DFT (PBEsol) predicts that rhombohedral Ru3PtAl4 in R-3m, No. 166 has a bulk modulus of 220 GPa.
BEEF-vdW gives the (11-20) surface of CoCu5Sn6 in R-3 (10.6 Å film) a work function of 4.5 eV.